Simulation summary

Experiment gives LaNiBN (P4/nmm) a band gap of 0 eV (a metal, no gap). With DFT (r2SCAN), we obtain for LaNiBN (No. 129) a calculated energy band gap of 0.0 eV.

Calculations on zinc blende BeSe (No. 216) with HSE06+D3(BJ) (remark: doubtful: it includes the strain energy of another functional's geometry) yield a formation energy from the elements of -0.9 eV per atom.

Calculations on Li3UO4 (No. 139) (+3% uniaxial strain along [100]) with PET-OMat-S (machine-learned potential) yield a lowest ω_opt(Γ) (< 0 if imaginary) of 102.6 cm⁻¹.

With DFT (r2SCAN), we obtain for Cu2ZnPbSe4 (No. 82) a N(E) within ~0.2 eV of E_F of 0.269 states/eV per atom.